First-principles data

MACE-MPA-0 (machine-learned potential) gives La2Ni4GaSi3 [P-4m2] a lowest zone-center optical phonon frequency (negative if imaginary) of 80.56 cm-1.